First-principles data

| Compound | Method | Shortest distance across the interface [Å] | Interface dipole [eV] |
|---|---|---|---|
| SrMg (110) deposited on rhombohedral Al2O3 (0001) | r2SCAN+rVV10 | 2.47 | 0.199 |